Simulation summary

SrSn2Te3 [P-3m1, No. 164] | HSE12 | single-crystal elastic constant C13 30.84 GPa | single-crystal elastic constant C33 64.79 GPa | single-crystal elastic constant C44 38.59 GPa | Poisson's ratio νH in the Hill approximation 0.242 | isotropic aggregate VP 3.623 km/s | S-wave velocity of the polycrystalline material 2.115 km/s
Sc2HfPd [P4/mmm, No. 123] | r²SCAN | single-crystal elastic constant C13 73.02 GPa | single-crystal elastic constant C33 112.0 GPa | single-crystal elastic constant C44 51.16 GPa | Poisson's ratio νH in the Hill approximation 0.306 | isotropic aggregate VP 4.425 km/s | S-wave velocity of the polycrystalline material 2.339 km/s